Simulation summary

Within PBEsol on HSE06 geometries, interstitial Mo in wurtzite GaN in P63mc (charge +2, spin 1, about Cs symmetry, nucleus: Ga with 4 N at 1.94 to 1.96 Å, 3.68 Å from the atom with the most spin, mean of 2 alike) (remark: the isotropic part lacks core polarization) is found to have an isotropic ⁶⁹Ga hyperfine coupling a of 37.2 MHz and an axial ⁶⁹Ga hyperfine coupling b (A∥ = a + 2b) of 1.97 MHz.

Within r²SCAN on HSE06 geometries, the point defect Bi_{Ga} in monoclinic Ga2O3 (charge +1, spin 1/2, on the Ga site with 6 O at a mean 2.00 Å, about Cs symmetry, nucleus: Ga with 6 O at 1.91 to 2.12 Å, 3.16 Å from the atom with the most spin, mean of 2 alike) (remark: the isotropic part lacks core polarization; in a test radical the isotropic part was over 25% off the all-electron value) is found to have an isotropic ⁶⁹Ga hyperfine coupling a of -9.06 MHz and an axial ⁶⁹Ga hyperfine coupling b (A∥ = a + 2b) of 0.31 MHz.